DFT results

formula  symmetry  method  weighted surface energy γ̄ (Wulff shape) [J/m2]  flatness of the crystal's equilibrium form  elongation ratio of the Wulff shape  particle sphericity from the Wulff construction  E_f of a 5 nm nanoparticle [eV/atom]
NiZnGa₂  P4₂/mnm  r²SCAN  1.04  1.12  1  0.94  -0.099